the relaxation of a second structure type (r2SCAN) run on wurtzite GaAs finished: ΔEg (DFT, original phase → rock salt) = -0.97 eV, ΔV/V0 (original phase → B1) = -16.9 %
the relaxation of a second structure type (r2SCAN) run on MgTe (magnesium telluride) (F-43m) finished: ΔEg (DFT, original phase → rock salt) = -2.11 eV, ΔV/V0 (original phase → B1) = -22.1 %
the relaxation of a second structure type (r2SCAN) run on zinc-blende AlAs finished: ΔEg (DFT, original phase → rock salt) = -1.81 eV, ΔV/V0 (original phase → B1) = -20.6 %